Calculated properties

formula  space group  case  experiment  method  result
WV4C5  No. 187  keeping the WMo4C5 lattice  -  PBEsol  density of electronic states g(E) within roughly 0.2 eV on either side of the Fermi level 0.745 states/eV per atom; spin polarization near the Fermi level -16.16 %; maximum spin magnetic moment on a single atom 0.544 Bohr magnetons
TiCoAgCu  No. 99  under 8 GPa  -  r2SCAN+rVV10  density of electronic states g(E) within roughly 0.2 eV on either side of the Fermi level 0.858 states/eV per atom; average electron speed at the Fermi level 2.282 10⁵ m/s
Au2AgGa  No. 123  -  -  SCAN+rVV10  density of electronic states g(E) within roughly 0.2 eV on either side of the Fermi level 0.354 states/eV per atom; average electron speed at the Fermi level 9.846 10⁵ m/s
Ni3Sn  No. 139  -  -  r2SCAN+rVV10  density of electronic states g(E) within roughly 0.2 eV on either side of the Fermi level 0.604 states/eV per atom; average electron speed at the Fermi level 4.176 10⁵ m/s
BaCaNi2Ru2Ge4  No. 21  -  -  PBEsol  density of electronic states g(E) within roughly 0.2 eV on either side of the Fermi level 0.423 states/eV per atom
CuGaO2  I-42d  -  -  LDA  density of electronic states g(E) within roughly 0.2 eV on either side of the Fermi level 0.586 states/eV per atom
Ta4CoSi  No. 97  -  -  r2SCAN+rVV10  density of electronic states g(E) within roughly 0.2 eV on either side of the Fermi level 0.847 states/eV per atom
manganese aluminum (MnAl)  No. 221  +0.8% biaxial strain parallel to (110)  unstrained MnAl (τ, P4/mmm): ordered moment 1.94 μB (for Mn)  r²SCAN  density of electronic states g(E) within roughly 0.2 eV on either side of the Fermi level 0.503 states/eV per atom; average electron speed at the Fermi level 5.527 10⁵ m/s; spin polarization near the Fermi level -43.71 %; maximum spin magnetic moment on a single atom 3.448 Bohr magnetons; E_strain 1.351 meV atom⁻¹; mean in-plane stress (negative in compression) 2.119 GPa
Ta4N3  I4/mmm  -  -  WC  density of electronic states g(E) within roughly 0.2 eV on either side of the Fermi level 0.311 states/eV per atom
ScHfN2  P63/mmc  -  -  LDA  density of electronic states g(E) within roughly 0.2 eV on either side of the Fermi level 0.289 states/eV per atom
Zr2PdN  R3m  on the lattice of Ti2PdN  -  OFR2  density of electronic states g(E) within roughly 0.2 eV on either side of the Fermi level 0.423 states/eV per atom; average electron speed at the Fermi level 4.123 10⁵ m/s
Zr3C2  P-3m1  +1.5% biaxial strain in the (11-20) plane  -  vdW-DF2  density of electronic states g(E) within roughly 0.2 eV on either side of the Fermi level 0.592 states/eV per atom; E_strain 6.033 meV atom⁻¹; mean in-plane stress (negative in compression) 3.855 GPa
Ru2PtAl3  No. 65  under 4.5 GPa  -  PBEsol  density of electronic states g(E) within roughly 0.2 eV on either side of the Fermi level 0.266 states/eV per atom
YTa2Ru3  P4/mmm  -  -  LAK  density of electronic states g(E) within roughly 0.2 eV on either side of the Fermi level 0.693 states/eV per atom
TaWIr6  No. 123  -  -  r²SCAN  density of electronic states g(E) within roughly 0.2 eV on either side of the Fermi level 0.393 states/eV per atom
Sc3Se2S2  No. 12  +2% biaxial strain parallel to (001)  -  HISS+SOC  density of electronic states g(E) within roughly 0.2 eV on either side of the Fermi level 0.226 states/eV per atom; E_strain 8.158 meV atom⁻¹; mean in-plane stress (negative in compression) 2.970 GPa